Sr2Mg16Ag in R3m was studied in r2SCAN, where its nearest-neighbour Mg–Ag distance equals 2.89 Å, its minimum Mg–Mg interatomic distance equals 2.97 Å, its nearest-neighbour Sr–Ag distance equals 3.55 Å and its nearest-neighbour Sr–Mg distance equals 3.69 Å.